crystal; space group; system; method; remark; result
amorphous ZrO₂ on an amorphous SiO₂ substrate; -; mean line of the regular O atoms inside the amorphous ZrO2 in a stack; r2SCAN ΔSCF on HSE06 geometries; one small model of the interface; O 1s core-electron binding energy (CEBE) relative to Ev of amorphous ZrO₂, after one-point calibration to experiment 528.03 eV
amorphous oxide with a metal composition of In:Ga:Zn = 3:1:2; -; O atom (bonded to 2 In and 2 Zn at 1.98 to 2.26 Å), undefected host, quenched structure no. 7; HSE06 on r2SCAN geometries; "such values missed their lab check; a learned potential made the glass"; ¹⁷O NMR quadrupolar coupling parameter C_Q 2.36 MHz
oxygen vacancy with incorporated fluorine near the interface between amorphous HfO₂ and the amorphous In₃GaZn₂O₈ beneath it; -; depth in a-In₃GaZn₂O₈ = 2.9 Å, relative to interface 1; HISS; "one site in one model; includes a wider rearrangement of the stack; a lower structure may be missing; not checked against measurements"; "fluorine binding energy (positive when bound, relative to the free atom) for EF at the top of the valence band of amorphous In₃GaZn₂O₈ 2.26 eV; fluorine binding energy (positive when bound, relative to the free atom) for a midgap Fermi level in amorphous In₃GaZn₂O₈ 3.85 eV"
amorphous Si3N4 with 4.3 NH2 and 4.3 NH per nm²; -; reaction N-H* + WCl5 → N-WCl4* + HCl, 1.16 nm² cell; optB88-vdW//r2SCAN+rVV10; "not checked against measurements; its edge-sharing tetrahedra may be unusually reactive; one patch of a glass that a learned potential made; other bonds change too; the slab has a lower form"; "ΔE_rxn (separated reactants → adsorbed products) -2.08 eV; reaction energy between isolated reactants and isolated products -1.95 eV; byproduct desorption energy, E_des 0.13 eV"
La3Os; Pnma; r2SCAN structure, axes c < a < b; r2SCAN + Boltzmann transport with a constant relaxation time; this method missed its lab check on Hall coefficients for a constant mean free path; "low-field Hall coefficient R0 for H ∥ a at T = 295 K -1.91 ×10⁻¹⁰ m³/C; normal Hall coefficient at 295 K (low field along b, negative for n-type conduction) -2.41 ×10⁻¹⁰ m³/C; ordinary Hall coefficient R0 in the low-field limit (T = 295 K, H ∥ c, negative for electrons) -22.6 ×10⁻¹⁰ m³/C; ordinary ⟨RH⟩ (295 K, B → 0, orientation average) -8.98 ×10⁻¹⁰ m³/C"
bare Mo(110) surface; -; one impact of a neutral 15 eV Ar atom, normally incident on a substrate at 0 K, aimed 0.1 Å off the outermost molybdenum atom, along a line 0.10 Å from top-layer molybdenum and 1.47 Å from molybdenum 2.1 Å beneath the top; r2SCAN molecular dynamics; one trajectory, not a mean; "E_kin of the remaining atoms at the final time step (310 fs) 3.32 eV; potential energy change at the end of the simulation (310 fs) 5.26 eV; energy transferred to the surrounding solid, modelled by damping, over the full 310 fs trajectory 2.27 eV"
the reaction NiF* → Ni* + F* on Ni/Si-terminated NiSi(111); -; -; harmonic transition-state theory on r2SCAN+rVV10//rev-vdW-DF2; "the same calculation in rev-vdW-DF2 missed its lab check on barriers; a bond is so stretched that an adsorbate may be little more than its pieces; no saddle was found on the path"; "log10(k1/s⁻¹), forward step, T = 200 °C 13.0; log10(k1/s⁻¹), forward step, T = 300 °C 13.1; log10(k1/s⁻¹), forward step, T = 400 °C 13.1"
GaS monolayer, free-standing, with one top-side S point vacancy and one Mo atom; -; -; RPBE on r2SCAN+rVV10 geometries; the same calculation in r2SCAN+rVV10 missed its lab check; "depth of the deepest binding site below the free-atom energy (positive if bound) 4.16 eV; transition-state energy for penetration relative to the free atom -0.16 eV; energy of the lowest-energy site referenced to the adatom on the pristine sheet -3.94 eV; energy at the through-sheet saddle point with respect to an adatom on the defect-free sheet 0.05 eV"